DFT results

With HSE06, we obtain for a Ta substitutional on Hf neighboring an Y substitutional on Hf in monoclinic hafnium(IV) oxide (P2$_{1}$/c) (charge -1, spin 1/2, about C1 symmetry, nucleus: Hf with 7 O at 2.04 to 2.24 Å, 3.41 Å from the atom with the most spin) (remark: hardly checked against measurements for such a metal; the isotropic part lacks core polarization) a smallest-magnitude principal value of the ¹⁷⁷Hf hyperfine tensor of 20.1 MHz, a principal component of A(¹⁷⁷Hf) with the second-largest magnitude of 20.9 MHz and a ¹⁷⁷Hf HFC principal value A$_{ii}$ (greatest in magnitude) of 21.4 MHz.